Calculated properties

GaAlPAs (Pmm2) / DFT (PBEsol) / lowest optical phonon frequency at Γ (imaginary shown as negative) 93.90 cm-1 / mean high-frequency relative permittivity 10.41 / zero-frequency electronic refractive index (directional average) 3.227